Simulation summary

Hf at the Y position (Hf_Y) in rhombohedral LaYSeS (No. 160) (on 1 of 7 sublattice sites) was studied in HSE06, where its mean density of states in a window of roughly ±0.4 eV centred on E_F equals 0.361 states/eV per atom.
A neutral vacancy on the C sublattice (V_C) in trigonal Sn3Ge4C (No. 156) (supercell size: 32 atoms) was studied in HSE12s, where its mean density of states in a window of roughly ±0.4 eV centred on E_F equals 0.187 states/eV per atom.
Within HSEsol, a neutral Au vacancy (site 2 of 2) in MgAu6Ag (P-6m2) (24-atom cell) is found to have a mean density of states in a window of roughly ±0.4 eV centred on E_F of 0.232 states/eV per atom.
A neutral Au antisite on the Ni site (Au_Ni) in tetragonal ScNi2Au (No. 123) (supercell size: 32 atoms) was studied in r2SCAN+rVV10, where its mean density of states in a window of roughly ±0.4 eV centred on E_F equals 0.421 states/eV per atom.
Within rMS-RPBEl, PtTe (R-3m) is found to have a mean density of states in a window of roughly ±0.4 eV centred on E_F of 0.437 states/eV per atom.
A neutral vacancy on the Ni sublattice (V_Ni) in hexagonal Mo3Ru2Ni (No. 187) (supercell size: 54 atoms) was studied in PBEsol, where its mean density of states in a window of roughly ±0.4 eV centred on E_F equals 0.887 states/eV per atom.
Nb at the vanadium position (Nb_V) in tetragonal Ta5VSn2 (No. 115) (on 1 of 4 sublattice sites) was studied in PBEsol, where its mean density of states in a window of roughly ±0.4 eV centred on E_F equals 1.056 states/eV per atom.
The (001) surface of tetragonal NbMn4P2 (No. 136) (5.4 Å slab) was studied in PBEsol, where its mean density of states in a window of roughly ±0.4 eV centred on E_F equals 1.235 states/eV per atom.
Mo at the Nb position (Mo_Nb) (site 3 of 3) in monoclinic Nb3WV2C6 (No. 6) (on 1 of 6 sublattice sites) was studied in rMS-RPBEl, where its mean density of states in a window of roughly ±0.4 eV centred on E_F equals 0.430 states/eV per atom.
Within r2SCAN+rVV10, Ru at the Rh position (Ru_Rh) in skutterudite rhodium triphosphide (on 1 of 8 sublattice sites) is found to have a mean density of states in a window of roughly ±0.4 eV centred on E_F of 0.113 states/eV per atom.
Within r2SCAN, a neutral vacancy on the Al sublattice (V_Al) (site 2 of 3) in tetragonal Zr2CoAl8 (No. 123) (supercell size: 33 atoms) is found to have a mean density of states in a window of roughly ±0.4 eV centred on E_F of 0.341 states/eV per atom.
A neutral vacancy on the Cu sublattice (V_Cu) (7-fold site) in monoclinic Ca3Cu7Zn2 (No. 12) (supercell size: 36 atoms) was studied in HISS, where its mean density of states in a window of roughly ±0.4 eV centred on E_F equals 0.355 states/eV per atom.
Within SG4, Ta at the vanadium position (Ta_V) in cubic ZrV4Mo (No. 216) (on 1 of 16 sublattice sites) is found to have a mean density of states in a window of roughly ±0.4 eV centred on E_F of 1.258 states/eV per atom.
Bi at the Sb position (Bi_Sb) in hexagonal Zr3Ti3GaSb2 (No. 189) (on 1 of 6 sublattice sites) was studied in MS0, where its mean density of states in a window of roughly ±0.4 eV centred on E_F equals 0.521 states/eV per atom.
Within HSE06, a neutral vacancy on the B sublattice (V_B) in hexagonal LuIr3B2 (No. 191) (supercell size: 36 atoms) is found to have a mean density of states in a window of roughly ±0.4 eV centred on E_F of 0.257 states/eV per atom.
Within r2SCAN+SOC, Co at the Pd position (Co_Pd) (site 1 of 2) in D024 TiPd3 (on 1 of 36 sublattice sites) is found to have a mean density of states in a window of roughly ±0.4 eV centred on E_F of 0.342 states/eV per atom.
Within LDA, orthorhombic SnGe5 (No. 25) is found to have a mean density of states in a window of roughly ±0.4 eV centred on E_F of 0.070 states/eV per atom.
Within r2SCAN, Ba2CaRuSe6 (C2/m) is found to have a mean density of states in a window of roughly ±0.4 eV centred on E_F of 0.535 states/eV per atom and a highest spin moment of any atom of 0.000 μ_B.
Within PBEsol, Ag at the Cr position (Ag_Cr) in C11b Cr2Al (on 1 of 18 sublattice sites) is found to have a mean density of states in a window of roughly ±0.4 eV centred on E_F of 0.732 states/eV per atom.
Within r2SCAN, a neutral vacancy on the Rh sublattice (V_Rh) in tetragonal Ti2IrRhCo2Al2 (No. 115) (supercell size: 32 atoms) is found to have a mean density of states in a window of roughly ±0.4 eV centred on E_F of 0.319 states/eV per atom, a DOS spin polarization near E_F of 70.91 %, a total spin magnetic moment of the cell of 5 μ_B and a highest spin moment of any atom of 1.248 μ_B.
Within r2SCAN, La2Pt3Al4Sn (P-4m2) is found to have a mean density of states in a window of roughly ±0.4 eV centred on E_F of 0.553 states/eV per atom.
A neutral In vacancy (next to 9 In) in CoIn8 (P31m) (27-atom cell) was studied in LDA, where its mean density of states in a window of roughly ±0.4 eV centred on E_F equals 0.610 states/eV per atom.
Within r2SCAN+D3(BJ), orthorhombic Ta2Rh3 (No. 43) is found to have a mean density of states in a window of roughly ±0.4 eV centred on E_F of 0.605 states/eV per atom.
cubic Pd12AlCd3 (No. 229) was studied in PBEsol, where its mean density of states in a window of roughly ±0.4 eV centred on E_F equals 0.862 states/eV per atom and its Pd3Cd–Pd3Al mixing energy (Pm-3m endmembers as reference) equals 6.956 meV/atom.